First-principles data

compound, space group, functional, result
Li2CuO2, Immm, r2SCAN shifted to the HSE06 gap, refractive index at long wavelengths 1.86; electronic permittivity 3.46; refractive index at 589 nm 1.91; birefringence at long wavelengths 0.224; birefringence at 589 nm 0.260; Abbe number 22
AlPSe₂S₂, P1, r2SCAN+rVV10, nearest neighbours (P–S) 2.06 Å; nearest neighbours (P–Se) 2.21 Å; nearest neighbours (Al–S) 2.28 Å